LAK ΔSCF on r²SCAN geometries predicts that an O atom (neighbours Zn at 1.91 Å (which has 3 O), In at 2.00 Å (4 O), In at 2.13 Å (5 O); 2.77 Å from the defect) at an O vacancy holding one H (charge +1; as H on metal; the missing O was bonded to 1 In, 1 Ga and 2 Zn; nearest metals Ga at 1.9 Å, Zn at 2.4 Å, Zn at 2.5 Å, In at 2.8 Å and Ga at 3.3 Å) in melt-quenched amorphous InGaZnO₄ (quench rate 270 K/ps) (remark: not checked against measurements; a learned potential made the glass; without the cell's charged background, about 0.2 eV higher per unit of positive charge) has an O 1s core-level binding energy shift relative to the O average in the defect-free film of -0.07 eV.